DFT results

crystal & space group & case & functional & remark & hole mass (harmonic mean over directions) [m_e] & experiment \\
\hline
Ba$_2$SH$_2$ & I4/mmm & - & PBEsol & doubtful & 1.410 & - \\
GeBiTe$_3$ & R$\bar{3}$ & - & r2SCAN+D3(BJ) & - & 0.503 & - \\
21R-SiC & R3m & P = 4 GPa & r2SCAN & - & 0.610 & SiC (6H, P63mc) at ambient pressure: hole mass 1 m_e \\
ZnGeF$_6$ & P$\bar{3}$1c & - & SCAN & doubtful & 5.393 & - \\